4H-SiC (No. 186), Ta interstitial; r²SCAN with HSE06 band edges (remark: a lower state may be missing; such peaks were too low in GaN); luminescence peak if a centre of charge +1 captures a hole radiatively: 1.42 eV
alpha-Si₃N₄, P interstitial; r²SCAN with HSE06 band edges (remark: a lower state may be missing; such peaks were too low in GaN); luminescence peak if a centre of charge -1 captures a hole radiatively: 2.37 eV
cristobalite-like GeSe₂ (No. 122), N substituting for Se; r²SCAN+rVV10 with HSE06 band edges + a polaron self-interaction correction (remark: such peaks were too low in GaN; this method missed its lab check on levels); peak emission energy Eem for electron capture at charge 0 (if radiative): 1.44 eV
ordered Hf₀.₅Zr₀.₅O₂ (No. 65), Al substituting for Hf; r²SCAN with HSE06 band edges + a polaron self-interaction correction (remark: such peaks were too low in GaN; this method missed its lab check on levels); peak emission energy Eem for electron capture at charge 0 (if radiative): 3.00 eV
sinoite (Si₂ON₂), B substituting for Si; r²SCAN with HSE06 band edges + a polaron self-interaction correction (remark: such peaks were too low in GaN; this method missed its lab check on levels); peak emission energy Eem for electron capture at charge 0 (if radiative): 3.94 eV
polar orthorhombic ZrO₂, C substituting for Zr; r²SCAN with HSE06 band edges + a polaron self-interaction correction (remark: such peaks were too low in GaN); peak emission energy Eem for electron capture at charge +1 (if radiative): 3.42 eV
2H-MoSe2 (P63/mmc), Ti on Mo's site; r²SCAN+rVV10 with HSE06 band edges (remark: such peaks were too low in GaN; this method missed its lab check on levels); luminescence peak if a centre of charge -2 captures a hole radiatively: 0.75 eV
cuprite (Cu₂O), As substituting for O; r²SCAN with HSE06 band edges (remark: such peaks were too low in GaN; this method missed its lab check on levels); luminescence peak if a centre of charge -1 captures a hole radiatively: 1.09 eV
CuAu-ordered GaAlAs2 (P-4m2), C on Al's site, an ordered alloy; r²SCAN with HSE06 band edges (remark: such peaks were too low in GaN; this method missed its lab check on levels); luminescence peak if a centre of charge 0 captures a hole radiatively: 1.09 eV
B₄C (No. 8), Cu interstitial; r²SCAN with HSE06 band edges (remark: a lower state may be missing; such peaks were too low in GaN); luminescence peak if a centre of charge -1 captures a hole radiatively: 1.73 eV